H-terminated Ge(100)-(2×1) (one H per dimer atom), etch step (*Ge)2(*GeH)Ge(CH3) + HF(g) → (*Ge)2GeF(CH3) + *GeH2 (HF breaking the Ge-Ge dimer bond), 1.28 nm² surface cell
functional: HSE06-D3(BJ)//r2SCAN+rVV10
remark: r2SCAN+rVV10 missed its lab check on barriers
reaction barrier measured from the adsorbed initial state: 1.48 eV
transition state energy ETS referenced to the free reactants: 1.31 eV
back-reaction barrier: 1.56 eV

hydroxylated monoclinic ZrO2(-111), with 4.5 bridging OH per nm², O atom (bonded to C and Hf, and to Zr of the surface; one of 2 alike) of intact adsorbed Hf(OMe)4, coverage 0.75 per nm²
functional: HSE06 ΔSCF on r2SCAN+rVV10 geometries
remark: its lab check passed, but had no case like this; a bond of the surface opens
O 1s BE (vs. E_vac of the adsorbate-free surface, one-point calibration to experiment): 536.21 eV
O 1s binding energy shift relative to the substrate peak: 1.58 eV